Calculated properties

1. orthorhombic Al$_3$Mg [Cmmm, orthorhombic], +1.5% (001) biaxial strain: MACE-MPA-0 (machine-learned potential) strain-induced change in total energy 2.790 meV/atom, avg. in-plane stress (+ = tension) 1.641 GPa